First-principles data

At the rev-vdW-DF2 level, the reaction Rh(cod)(Cp)* → Rh(cod)* + (Cp)* on Rh(111) precovered with 7.6 O per nm² (1.57 nm² cell, cod: 1,5-cyclooctadiene) (remark: this method missed its lab check on clean surfaces' barriers; the layer rearranges into a higher form than its reference, and a lower one may exist; the layer has a lower arrangement that the search missed; the search may have missed a lower arrangement of the layer; the path may rise further; only an estimate, as no saddle converged) shows an E_a from the adsorbed reactant of 0.93 eV.

According to rev-vdW-DF2, the reaction Ir(C2H4)2(acac)* → Ir(C2H4)(acac)* + C2H4* on Ir(111) precovered with 7.4 O per nm² (1.61 nm² cell, acac: acetylacetonate) (remark: this method missed its lab check on clean surfaces' barriers) has an E_a from the adsorbed reactant of 1.05 eV.